First-principles data

* amorphous In-Ga oxide (In:Ga = 1:5), Ga atom (bonded to 4 O; 3.30 Å from the defect) at an O vacancy (charge 0; the missing O was bonded to 4 Ga; nearest metals Ga at 1.5 Å, Ga at 2.0 Å, Ga at 2.3 Å, Ga at 2.4 Å and Ga at 3.3 Å): r2SCAN meta-GGA (remark: not checked against measurements; a learned potential made the glass; with the core hole its sign may differ) initial-state contribution to the Ga 1s binding energy shift from the average over Ga atoms in the defect-free film 0.27 eV, initial-state Ga 1s core-level binding energy shift relative to the same atom in the defect-free structure -0.16 eV